compound  symmetry  case  functional  remark  result
MgZrNi2  Fm-3m  +1.5% shear strain between [001] and [110]  EV93  -  mean density of states in a window of roughly ±0.2 eV centred on EF 0.745 states/eV per atom; avg. Fermi velocity vF 4.394 10⁵ m/s
Y4Ru3In  P4/mmm  -  PBEsol  without LO-TO splitting  highest optical phonon frequency at Γ 206 cm⁻¹
BaSrAgAuO4  P-1  -  AM05  doubtful  hole effective mass (harmonic mean over directions) 1.512 m₀
rhombohedral ScCuO2  -  -2.4% axial strain along [1-100] at fixed cross-section  rVV10  -  strain-induced change in total energy 5.494 meV/atom; uniaxial stress (+ tensile, − compressive) -5.215 GPa
GeSb2Se4  R-3m  -2.25% uniaxial strain along [0001]  SCAN  doubtful: the gap is so narrow that the bands may be crossed or inverted  theoretical bandgap energy 0.11 eV
calcite-type gallium orthoborate  R-3c  [0001] axis strained uniaxially by +1.6%  PBEsol  -  strain-induced change in total energy 1.494 meV/atom; uniaxial stress (+ tensile, − compressive) 3.663 GPa
SrLiAs  P-6m2  -  GW (G0W0 from r2SCAN)  -  theoretical minimum direct band gap 1.744 eV
IrSnSe  P2_1/c  -  HSE12  -  theoretical bandgap energy 1.08 eV
AlB3N4  P-4m2  -  evGW0@r2SCAN  -  theoretical minimum direct band gap 5.229 eV
ScInSb2Te6  R3m  lattice parameters set to ScBiSb2Te6 values  r2SCAN+rVV10  -  mean nearest-neighbour (NN) spacing 2.970 angstrom; avg. NN distance at the In site (6 neighbors) 3.041 angstrom
In3BP4  Pmm2  -  r2SCAN  -  E_form -0.18 eV/atom
In3BN2P2  P-4m2  (001)-plane biaxial strain: +1.5%  r2SCAN  -  lowest zone-center optical phonon frequency (negative if imaginary) 75.08 cm⁻¹